First-principles data

Within PET-MAD-S 1.6 (machine-learned potential), zinc blende carborundum (+1% (001) biaxial strain) is found to have an E(ε) − E(0) of 2.497 meV/atom and a mean in-plane stress (negative in compression) of 3.817 GPa.